GaO3Sc (C2/m) | r²SCAN | modulus of rigidity: 71 GPa | elastic modulus: 185 GPa
BMn6Si2 (P-62m) | r2SCAN+DMFT at 600 K with a fixed double counting, paramagnetic | band gap of the paramagnetic state from DMFT: 0.0 eV | largest unscreened (instantaneous) local moment along one axis within DMFT: 2.76 Bohr magnetons | long-time local moment from DMFT: 2.23 Bohr magnetons
Hg3AsBr3 (P-3m1) | r2SCAN+rVV10 | volumetric mass density: 7.32 g/cm^3 | decomposition energy ΔE_d (compound minus competing phases): 25 meV per atom | cohesive energy (E_coh): 1.79 eV per atom
Au3GaMg2(11-20) surface (P-3m1) | r²SCAN | surface energy: 0.8 J/m²
alpha-trisilicon tetranitride(11-20) surface (P31c) | r2SCAN+rVV10 (remark: may be polar) | surface energy: 2.9 J/m²; vs experiment: Si3N4 (phase not stated): mean surface energy 1.8 J/m² (powder, clean, not oxidised)
CoPtTi(1 1 2) surface (P4/nmm) | r²SCAN | work function Φ: 4.1 eV
CuGa3P2Se2 (P-4m2) | r²SCAN | modulus of rigidity: 42 GPa | elastic modulus: 108 GPa
monoclinic aluminium niobate (C2/m) | G0W0 with the Bethe-Salpeter equation (from r2SCAN) | lowest zero-momentum exciton energy E_X (G0W0/BSE): 4.91 eV | calculated excitonic binding energy entering the optical bandgap: 1.24 eV
CNbTi3 (C2/m) | the RPA on the bulk modulus (on r2SCAN's orbitals) | bulk modulus K calculated within the RPA: 151 GPa
hexagonal MnPtGa (P63/mmc), (10-12) surface | r²SCAN | surface energy: 1.3 J/m²
RuSi2Th (P21/m) | r²SCAN | volumetric mass density: 8.70 g/cm^3 | decomposition energy ΔE_d (compound minus competing phases): 16 meV per atom | cohesive energy (E_coh): 6.28 eV per atom | N(E_F): 0.34 per eV per atom
cobalt arsenic sulfide (Pca21) | r²SCAN | calculated band gap E_g: 1.1 eV; vs experiment: band gap 0.75 eV (cobaltite, 298 K)
AlHSe2 (Pca21) | r²SCAN | bulk modulus B_0: 12 GPa
MgRh2Si (Fm-3m) | r²SCAN | bulk modulus B_0: 201 GPa
BaSbY (I4/mmm), without spin polarization | r²SCAN | volume per atom: 36 Å³ per atom
Br4K2Mg (Cmmm) | r2SCAN+rVV10 | volumetric mass density: 2.78 g/cm^3 | decomposition energy ΔE_d (compound minus competing phases): 52 meV per atom | cohesive energy (E_coh): 3.20 eV per atom